| Crystal | Symmetry | Case | Functional | Minimum vertical separation between the two lowest conduction bands near the CBM (HSE06 without SOC, up to 5 eV) [eV] |
|---|---|---|---|---|
| barium metatantalate | #55 | carriers: electrons | HSE06 | 0.17 |